* Hf2Zr2Nb3H [I-4m2]: r²SCAN formation energy per atom 0.0 eV/atom
* RaHBr [Pnma]: r²SCAN highest Γ-point phonon frequency without LO–TO splitting 766 cm⁻¹, ν (strongest IR line) 679 cm⁻¹, fraction of the total IR intensity in the strongest line 35 %, IIR of the most intense line 1330 km/mol per formula unit, total IR intensity per unit volume 46.79 km/mol per Å³
* ZrAu2Zn [Fm-3m]: r²SCAN ρ 12.86 g cm⁻³, energy above the lowest-energy combination of other phases -2 meV per atom, cohesive energy 4.01 eV/atom, N(EF) 0.38 per eV per atom
* Tl2BiF5 [Amm2]: the Bethe-Salpeter equation (on r2SCAN's bands) BSE-calculated electron–hole binding energy of the lowest-lying spin-singlet exciton 0.680 eV, first bright exciton energy above S1 156 meV, total oscillator strength density of the lowest-lying bright exciton 3.47 per nm³, oscillator strength of the first bright exciton along its strongest polarization direction 10.4 per nm³, singlet–triplet exchange splitting of the lowest exciton 473.9 meV
* LaPd2Si2 [I4/mmm]: r2SCAN+rVV10 cell volume per atom 18 Å^3/atom
* TiRuRhIn [P4/nmm]: r²SCAN product λ⟨ω²⟩ of EPC constant and mean square phonon frequency 27 meV², logarithmic average phonon frequency ω_log in r2SCAN 17.7 meV
* InGeP [R3m]: r²SCAN cell volume per atom 25 Å^3/atom
* HfOs [Pm-3m]: r²SCAN r2SCAN electron-phonon resistivity at room temperature in the lowest-resistivity direction 4.02 micro-ohm cm, maximum-to-minimum directional resistivity ratio from the r²SCAN functional 1, r2SCAN electron-phonon resistivity at 77 K in the Ziman approximation 0.60 micro-ohm cm, r2SCAN phonon-limited TCR at room temperature 0.36 % per K, electron transport lifetime τtr at room temperature (Drude model, r2SCAN) 76.3 fs, ħω_p (r²SCAN) 4.00 eV